We ran GGA-PBEsol on KNaMg₂Si₄O₁₀F₂ [C2/m, no. 12] and found that its shear modulus is 23 GPa and its E is 61 GPa.
When Sc5CN4 [I4/m] is calculated with r²SCAN, the shear modulus is 139 GPa and the E is 338 GPa.